Computed values

PBE+D3(BJ) predicts that a sheet of InGaSSe (two layers, turned 180°, Se over Ga) has a valence band maximum below the vacuum level of 5.88 eV.
PBE+D3(BJ) predicts that a sheet of GaSe has a valence band maximum below the vacuum level of 5.86 eV.
r2SCAN gives a 2D form of PtS2 (bilayer, 180° twist, S on top of S) a valence band maximum below the vacuum level of 6.33 eV.
PBE+D3(BJ) predicts that a sheet of MoS2 (two layers, turned 180°, S over S) has a valence band maximum below the vacuum level of 5.69 eV.
PBEsol+D3(BJ) gives a 2D form of In2SeS (180°-twisted bilayer, S-on-Se stacking) (remark: doubtful) a valence band maximum below the vacuum level of 5.72 eV.
LDA predicts that a 2D form of SnZnSe2 (remark: doubtful) has a valence band maximum below the vacuum level of 6.58 eV.
PBE+D3(BJ) predicts that a 2D form of GaS has a valence band maximum below the vacuum level of 6.26 eV.
PBE+D3 predicts that a 2D form of InGaS2 (two monolayers in the same orientation, sulfur above gallium) (remark: doubtful) has a valence band maximum below the vacuum level of 5.72 eV.